CoVO4(100) surface [C2/m], 16.6 Å film / BEEF-vdW / ionization energy: 7.98 eV
AlB5N6 [C2], (100) surface, 4.0 Å film / TASK / ionization energy: 6.61 eV